Simulation summary

HI on the 0.25 ML fcc-O (2×2) precovered Ir(111) surface, coverage 0.98 per nm², intact by r2SCAN+rVV10 (remark: at best metastable, as a reacted form is lower in r2SCAN+rVV10) => shortest I-Ir bond length between adsorbate and surface 2.68 Å, shortest H···O hydrogen-bond distance (adsorbate I-H donor) 2.25 Å, largest Δd(I-H) on adsorption 0.026 Å